Computed values

Experimentally, MgCl2 (CdCl2 type, R-3m) has a formation enthalpy of -642 kJ/mol, or -2.22 eV/atom. When CdI2-type anhydrous magnesium chloride is calculated with SevenNet-l3i5+D3(BJ) (machine-learned potential), the formation energy is -2.00 eV/atom. We ran PBE on Ba2PbZr2TiO9 (P3m1) and found that its formation energy is -2.98 eV/atom.